Calculated properties

ScAgS2 in #166; r2SCAN (remark: without LO-TO splitting); top zone-centre optical mode 389 cm⁻¹
HfNi2Si2 in I4/mmm; SG4 (remark: without LO-TO splitting); top zone-centre optical mode 523 cm⁻¹